Simulation summary

Formula; Symmetry; Case; Method; Remark; Result
iridium; Fm-3m, no. 225; free-standing (110) slab, 0.95 nm thick,, 7 atomic layers, 300 K, current along [001]; PBEsol + non-self-consistent spin-orbit coupling on rescaled r²SCAN geometries; not checked against measurements; "ballistic conductance per width 14.3 G₀/nm; ballistic conductance per cross-sectional area 1.17 ×10¹⁵ S/m²; ratio to the bulk's ballistic conductance per area 0.601; ratio to the bulk's conductivity (at the same constant relaxation time) 0.262"
MoP; P-6m2; free-standing 0.65 nm thick (11-20) film, 4 atomic layers, 300 K, current along [1-100]; r²SCAN; not checked against measurements; "ballistic conductance per width (Fermi level shifted by -0.2 eV) 5.36 G₀/nm; ballistic conductance per width (Fermi level shifted by -0.1 eV) 3.28 G₀/nm; ballistic conductance per width (Fermi level shifted by +0.1 eV) 2.94 G₀/nm; ballistic conductance per width (Fermi level shifted by +0.2 eV) 3.60 G₀/nm"
cobalt disilicide; Fm-3m, no. 225; free-standing (110) slab, 1.13 nm thick,, 6 atomic layers, 300 K, current along [001]; PBEsol on rescaled r²SCAN geometries; not checked against measurements; "ballistic conductance per width (Fermi level shifted by -0.2 eV) 6.31 G₀/nm; ballistic conductance per width (Fermi level shifted by -0.1 eV) 5.45 G₀/nm; ballistic conductance per width (Fermi level shifted by +0.1 eV) 7.02 G₀/nm; ballistic conductance per width (Fermi level shifted by +0.2 eV) 8.39 G₀/nm"
elemental rhodium; Fm-3m, no. 225; free-standing (110) slab, 0.67 nm thick,, 5 atomic layers, with 9.8 Cl atoms/nm² adsorbed in an ordered layer on the top face, 300 K, current along [1-10]; RPBE on rescaled r²SCAN geometries; "not checked against measurements; functionals differ widely on its moments; the adsorbed atoms are so close that they probably repel and overlap"; "ballistic conductance per width 14.2 G₀/nm; ballistic conductance per cross-sectional area 1.62 ×10¹⁵ S/m²; ratio to the bulk's ballistic conductance per area 0.717; ratio to the bulk's conductivity (at the same constant relaxation time) 0.453; share of the ballistic conductance in the majority spin channel 52 %; ratio to the clean film's ballistic conductance (along the same crystal direction) 0.952"
Cu; Fm-3m; free-standing 1.24 nm thick (111) film, 6 atomic layers, 300 K, current along [1-21]; r²SCAN; not checked against measurements; "ballistic conductance per width (Fermi level shifted by -0.2 eV) 17.5 G₀/nm; ballistic conductance per width (Fermi level shifted by -0.1 eV) 17.8 G₀/nm; ballistic conductance per width (Fermi level shifted by +0.1 eV) 18.3 G₀/nm; ballistic conductance per width (Fermi level shifted by +0.2 eV) 18.5 G₀/nm"
nickel monoaluminide; Pm-3m, no. 221; free-standing (111) slab, 1.07 nm thick,, 13 atomic layers, both faces Al-terminated, with 7.1 N atoms/nm² adsorbed in an ordered layer on the top face, 300 K, current along [1-21]; PBEsol on rescaled r²SCAN geometries; not checked against measurements; "ballistic conductance per width (Fermi level shifted by -0.2 eV) 9.43 G₀/nm; ballistic conductance per width (Fermi level shifted by -0.1 eV) 9.58 G₀/nm; ballistic conductance per width (Fermi level shifted by +0.1 eV) 8.18 G₀/nm; ballistic conductance per width (Fermi level shifted by +0.2 eV) 7.58 G₀/nm"
moly disilicide; I4/mmm, no. 139; free-standing (101) slab, 0.59 nm thick,, 6 atomic layers, both faces Si-terminated and cut 0.99 Å above the next Mo layer, with 7.4 H atoms/nm² adsorbed in an ordered layer on the top face, 300 K, current along [010]; r²SCAN; not checked against measurements; "ballistic conductance per width 3.18 G₀/nm; ballistic conductance per cross-sectional area 0.416 ×10¹⁵ S/m²; ratio to the bulk's ballistic conductance per area 3.84; ratio to the bulk's conductivity (at the same constant relaxation time) 2.65; ratio to the clean film's ballistic conductance (along the same crystal direction) 0.639"
Ru; P63/mmc; free-standing 1.49 nm thick (0001) film, 7 atomic layers, 300 K, current along [11-20]; PBEsol on rescaled r²SCAN geometries; not checked against measurements; "ballistic conductance per width (Fermi level shifted by -0.2 eV) 29.6 G₀/nm; ballistic conductance per width (Fermi level shifted by -0.1 eV) 31.4 G₀/nm; ballistic conductance per width (Fermi level shifted by +0.1 eV) 29.8 G₀/nm; ballistic conductance per width (Fermi level shifted by +0.2 eV) 30.0 G₀/nm"